First-principles data

Sr2Cu3AuGa4 [P-4m2] by r²SCAN -> real part of the dielectric constant at a wavelength of 633 nm -15, optical dielectric constant (imaginary part, 633 nm) 13